DFT results

Formula; Symmetry; Method; Remark; Result
Nb15Al; Pm-3m; MACE-MPA-0 (machine-learned potential); without LO-TO splitting; maximum zone-center phonon frequency (no LO-TO splitting) 249 cm⁻¹
Sn3P4; P-43m; DFT (LDA); -; "strong optical absorption onset E_onset at 10 μm⁻¹ 1.434 eV; spectral reflectance at 589 nm 50.26 %; refractive index n (λ = 589 nm) 4.911; k at 589 nm 2.134; refractive index n (λ = 193 nm) 0.953; k at 193 nm 2.494"